* gas-phase reaction [Ga(iBu)3]2 → 2 Ga(iBu)3: r²SCAN-D4//PBE0-D3(BJ) (remark: the dimer is a loose pair) reaction enthalpy for dissociation at 298 K 27.5 kJ mol⁻¹
* gas-phase reaction W2O2Cl8 → 2 WOCl4: RPBE//PBE0-D3(BJ) (remark: not checked against measurements) reaction enthalpy for dissociation at 298 K -33.2 kJ mol⁻¹
* gas-phase reaction Al2I6 → 2 AlI3: r²SCAN-D4//PBE0-D3(BJ) (remark: not checked against measurements) reaction enthalpy for dissociation at 298 K 97.4 kJ mol⁻¹
* the gas-phase reaction Sc2Cl6 → 2 ScCl3: ωB97M(2)//PBE0-D3(BJ) (remark: not checked against measurements) reaction enthalpy for dissociation at 298 K 207.8 kJ mol⁻¹
* the gas-phase reaction [Cd(NMe2)2]2 → 2 Cd(NMe2)2: r²SCAN-D4//PBE0-D3(BJ) (remark: not checked against measurements) reaction enthalpy for dissociation at 298 K 128.4 kJ mol⁻¹
* gas-phase reaction [Hf(OiPr)4]2 → 2 Hf(OiPr)4: PBE0-D3(BJ) (remark: not checked against measurements) reaction enthalpy for dissociation at 298 K 151.3 kJ mol⁻¹, entropy of reaction at 298 K and 1 bar 312 J/(mol K)
* gas-phase reaction [Mg(NH2)2]2 → 2 Mg(NH2)2: ωB97M(2)//PBE0-D3(BJ) (remark: not checked against measurements) reaction enthalpy for dissociation at 298 K 255.6 kJ mol⁻¹
* the gas-phase reaction [GaH2(NMe2)]2 → 2 GaH2(NMe2): PBE0-D3(BJ) (remark: not checked against measurements) reaction enthalpy for dissociation at 298 K 183.2 kJ mol⁻¹, entropy of reaction at 298 K and 1 bar 190 J/(mol K)
* gas-phase reaction [NbH5]2 → 2 NbH5: CCSD(T)//PBE0-D3(BJ) (remark: not checked against measurements) reaction enthalpy for dissociation at 298 K 300.2 kJ mol⁻¹
* gas-phase reaction [Ga(OtBu)]2 → 2 Ga(OtBu): r²SCAN-D4//PBE0-D3(BJ) (remark: not checked against measurements) reaction enthalpy for dissociation at 298 K 117.5 kJ mol⁻¹
* gas-phase reaction [YH3]2 → 2 YH3: r²SCAN-D4//PBE0-D3(BJ) (remark: not checked against measurements) reaction enthalpy for dissociation at 298 K 299.6 kJ mol⁻¹
* gas-phase reaction Co2(CO)8 → 2 Co(CO)4: optB88-vdW//PBE0-D3(BJ) (remark: not checked against measurements) reaction enthalpy for dissociation at 298 K 141.4 kJ mol⁻¹